Within r2SCAN+rVV10, K2SrCdBi2 in Pmc21, #26 is found to have an electrons per atom (filled shells, Bi 6p) of 4.7 and a band centre from the valence band top (filled shells, Bi 6p) of -1.40 eV.